Computed values

ZnMe2 adsorbed on bare NiAl(110), coverage 1.08 per nm², reacted: split into ZnCH3 (on Al and Ni) and CH3 (on Al and Ni), 1 Zn-C bond opened by vdW-DF2 (remark: the same calculation in r2SCAN+rVV10 missed its lab check; other products may be lower) -> E$_{ads}$ for reactive adsorption from the gas phase (negative if exothermic) -0.58 eV